| formula | space group | method | largest atomic moment [μB] | magnetisation [T] | lead of parallel spins over the best other order [meV per magnetic atom] |
|---|---|---|---|---|---|
| La8Cu7O19 | C2/c, no. 15 | r2SCAN+U | 0.63 | 0.00 | -99 |